Calculated properties

Q: What does r²SCAN+rVV10 give for a surface Hf atom (bonded to 6 O, and to O of the adsorbate; 0.8 Å below the adsorbate-free surface's top heavy atom) beside intact adsorbed Si(OEt)4 on bare monoclinic-phase HfO₂ (1̄11) substrate (coverage 0.76 per nm²)?
A: The length of the shortest hafnium–oxygen bond is 2.00 angstrom, the longest Hf–O bond length is 2.31 angstrom and the bond length between surface Hf and adsorbate O is 2.23 angstrom.